| Crystal | Case | Functional | Remark | Formation energy at the most stable site (charge -1, as a hydroxyl beside two trapped electrons) [eV] |
|---|---|---|---|---|
| hydrogen interstitial (H_i) in a-In-Sn-Zn-O with In:Sn:Zn = 3:1:2 | 145-atom sample no. 6, Fermi level at the conduction band minimum, against ½H2 | HISS | a learned potential made the glass; not checked against measurements; includes a lasting rearrangement of the glass | 0.07 |